{"compound": "Al3Ta", "space_group": "I4/mmm", "system": "interstitial O next to a vacancy of Al, vacancy on the 4d Al site, D022 structure", "method": "RPBE", "remark": "not checked against measurements", "formation energy relative to the most stable O site in the extreme Al-rich limit, where a native defect has zero formation energy [eV]": 3.11, "formation energy relative to the most stable O site in the extreme Ta-rich limit, where a native defect has zero formation energy [eV]": 0.55, "formation energy above that of the most favorable O site, for chemical potentials at the middle of their allowed range [eV]": 1.77}